{"formula": "Pt4PdMn5", "sg": "Pmmm", "xc": "r2SCAN", "density of states at the Fermi energy [per eV per atom]": 0.090}
{"formula": "Mn5Li5O12", "sg": "C2/m", "xc": "r²SCAN+U shifted to the HSE06 gap", "theoretical absorption threshold measured from the band-gap energy [eV]": 0.07, "photon energy at which the direct absorption coefficient reaches 10 μm⁻¹ [eV]": 2.96, "α_direct at λ = 589 nm [per μm]": 0.00, "limiting efficiency of a 0.5-micrometre-thick solar cell based on the direct absorption spectrum [%]": 15.7}
{"formula": "IrMn4V5", "sg": "P4/mmm", "xc": "r2SCAN", "reflectivity at 450 nm [%]": 49, "reflectivity at 550 nm [%]": 49, "reflectivity at 633 nm [%]": 53, "reflectivity at 650 nm [%]": 54}
{"formula": "SnMgBa", "sg": "Pnma", "xc": "r2SCAN", "linear pressure coefficient of Eg [meV/GPa]": 8.5, "theoretical V(dE_g/dV) [eV]": -0.29, "theoretical change in the smallest direct energy gap per unit volumetric strain [eV]": -0.84, "bulk modulus [GPa]": 33.5}
{"formula": "LaPt2Au3", "sg": "Imm2", "xc": "r2SCAN", "C44 [GPa]": 63.4, "C55 [GPa]": 60.8, "C66 [GPa]": 35.5}
{"formula": "Mo6HgS8 Chevrel phase", "xc": "r2SCAN", "nearest-neighbour bond length d(Hg–S) [angstrom]": 2.41, "nearest-neighbour bond length d(Mo–S) [angstrom]": 2.41}
{"formula": "CrCa2N3", "sg": "C2/c", "xc": "r2SCAN", "G-modulus [GPa]": 52.4, "E [GPa]": 134, "Poisson ratio": 0.28, "crystallographic density Dx [g/cm3]": 3.55, "bulk modulus [GPa]": 97.0, "universal anisotropy index (5G_V/GR + KV/KR − 6)": 0.71}
{"formula": "LaFe2SiC", "sg": "Cmcm", "xc": "r2SCAN", "EF-referenced center of mass of the occupied Si 3p partial DOS [eV]": -3.24, "C 2p PDOS per atom integrated over occupied states": 3.3, "EF-referenced center of mass of the occupied C 2p partial DOS [eV]": -2.92}
{"formula": "Sn2PaCs3Te6", "sg": "C2/m", "xc": "r²SCAN+rVV10", "nearest-neighbour bond length d(Pa–Te) [angstrom]": 3.02, "nearest-neighbour bond length d(Sn–Te) [angstrom]": 3.19, "nearest-neighbour bond length d(Cs–Te) [angstrom]": 3.76}
{"formula": "MgZr3Fe8", "sg": "R3m", "xc": "r2SCAN", "Mg magnetic moment [μ_B]": -0.18}
{"formula": "YZn9Al2", "sg": "I41/amd", "xc": "r2SCAN", "plasma energy [eV]": 3.71, "root-mean-square Fermi velocity [×10⁵ m/s]": 6.06, "ρλ [×10⁻¹⁶ Ω m²]": 23.2, "lowest plasma frequency ωp [eV]": 3.23, "plasma frequency along the direction where it is highest [eV]": 4.52, "ρλ along the most favorable axis [×10⁻¹⁶ Ω m²]": 16.5}
{"formula": "Ni4TiZrHfAs4", "sg": "Pm", "xc": "r2SCAN", "Hf 5d partial density of states at the Fermi level per eV per Hf atom": 0.26, "Zr 4d partial density of states at the Fermi level per eV per Zr atom": 0.29, "Ti 3d partial density of states at the Fermi level per eV per Ti atom": 0.52, "Ni 3d partial density of states at the Fermi level per eV per Ni atom": 0.19, "As 4s partial density of states at the Fermi level per eV per As atom": 0.005, "As 4p partial density of states at the Fermi level per eV per As atom": 0.065}
{"formula": "Sn2In3PdCa3", "sg": "P-62m", "xc": "r2SCAN", "mean imaginary part of the interband dielectric function from 800 to 2500 nm": 28}
{"formula": "FeMnTi2", "sg": "Fm-3m", "xc": "r2SCAN", "optical dielectric constant (real part, 633 nm)": 2.0, "dielectric loss factor ε″ at 633 nm wavelength": 16}
{"formula": "K2Sb2SeS3", "sg": "P1", "xc": "r²SCAN+rVV10", "average Bader charge of K [e]": 0.82, "average Bader charge of Sb [e]": 1.14, "average Bader charge of Se [e]": -0.89, "average Bader charge of S [e]": -1.01}
{"formula": "Cr3V", "sg": "Immm", "xc": "r2SCAN", "remark": "metallic, and in good metals electrons carry most of the heat", "ratio of bulk modulus to shear modulus": 1.27, "longitudinal acoustic velocity [km s⁻¹]": 5.91, "transverse acoustic velocity [km s⁻¹]": 3.66, "average sound velocity [km s⁻¹]": 4.04, "TD [K]": 513, "minimum lattice thermal conductivity [W/m-K]": 1.3}
{"formula": "Zn2Y6Sb", "sg": "Immm", "xc": "r2SCAN", "L* value": 76, "CIE a*": 2, "CIELAB b*": 6, "CIELAB chroma C*": 6}
{"formula": "2H-vanadium diselenide", "xc": "r²SCAN+rVV10", "C11 [GPa]": 144, "C12 [GPa]": 48.3, "C13 [GPa]": 12.9, "C33 [GPa]": 37.4, "C44 [GPa]": 10.9}
{"formula": "SnZn8Mg3", "sg": "P3m1", "xc": "r2SCAN", "hyperbolic spectral bandwidth Δ(ħω) [eV]": 0.00, "mean imaginary part of the interband dielectric function from 800 to 2500 nm": 111}
{"formula": "Y5Co3", "sg": "I4/mcm", "xc": "r2SCAN", "average Bader charge of Y [e]": 1.26, "average Bader charge of Co [e]": -2.11}
{"formula": "GaZn3Pd4La2", "sg": "P-4m2", "xc": "r2SCAN", "V/N [Å³ per atom]": 19.4}
{"formula": "Ga4Cu3Ca", "sg": "P4/mmm", "xc": "r2SCAN", "reflectivity at 450 nm [%]": 61, "reflectivity at 550 nm [%]": 73, "reflectivity at 633 nm [%]": 69, "reflectivity at 650 nm [%]": 71}
{"formula": "C10H10Cl2N2S2Zn", "sg": "C2/c", "xc": "r²SCAN+rVV10", "average QTAIM atomic volume of N [Å³]": 12.9, "average QTAIM atomic volume of H [Å³]": 5.4, "average QTAIM atomic volume of Zn [Å³]": 12.5, "average QTAIM atomic volume of C [Å³]": 10.1, "average QTAIM atomic volume of S [Å³]": 29.6, "average QTAIM atomic volume of Cl [Å³]": 34.7}
{"formula": "BeBaP2O7", "sg": "P-1", "xc": "r2SCAN", "Ba 5p PDOS per atom integrated over occupied states": 5.9, "occupied Ba 5p band centre relative to the VBM [eV]": -10.21, "P 3p PDOS per atom integrated over occupied states": 1.1, "occupied P 3p band centre relative to the VBM [eV]": -5.36, "O 2p PDOS per atom integrated over occupied states": 5.1, "occupied O 2p band centre relative to the VBM [eV]": -2.85}
{"formula": "Hg2O4N", "sg": "P21/c", "xc": "r²SCAN+rVV10", "me* at 13° from [10−1] [m_0]": 0.48, "me* at 26° from [101] [m_0]": 0.98, "electron effective mass along [010] [m_0]": 1.2}
{"formula": "CeHo2TmN4", "sg": "P2/m", "xc": "r2SCAN", "atomic moment of Ce leaving out the 4f moments on Ho and Tm [μ_B]": 0.43}
{"formula": "NiSrC", "sg": "P4/nmm", "xc": "r²SCAN+rVV10", "Sr 4d partial density of states at the Fermi level per eV per Sr atom": 0.30, "Ni 3d partial density of states at the Fermi level per eV per Ni atom": 0.63, "C 2p partial density of states at the Fermi level per eV per C atom": 0.33}
{"formula": "LaNi3", "sg": "R-3m", "xc": "r2SCAN", "L* value": 78, "CIE a*": 2, "CIELAB b*": -1, "CIELAB chroma C*": 3}
{"formula": "CsMnGa2(PO4)3·2H2O", "sg": "C2/c", "xc": "r²SCAN+U", "C11 [GPa]": 126, "C12 [GPa]": 50.7, "C13 [GPa]": 50.0, "C22 [GPa]": 130, "C23 [GPa]": 64.2, "C33 [GPa]": 130}
{"formula": "SnAg2CaF8", "sg": "P2/m", "xc": "r2SCAN", "V/N [Å³ per atom]": 14.4}
{"formula": "InIr2Si2", "sg": "I4/mmm", "xc": "r2SCAN", "electronic density of states N(EF) with SO coupling [per eV per atom]": 0.28}
{"formula": "Pt3IrTe8", "sg": "C2/m", "xc": "r²SCAN+rVV10", "Pt 5d PDOS per atom integrated over occupied states": 8.8, "EF-referenced center of mass of the occupied Pt 5d partial DOS [eV]": -4.23, "Ir 5d PDOS per atom integrated over occupied states": 8.0, "EF-referenced center of mass of the occupied Ir 5d partial DOS [eV]": -3.06, "Te 5s PDOS per atom integrated over occupied states": 1.9, "EF-referenced center of mass of the occupied Te 5s partial DOS [eV]": -11.92}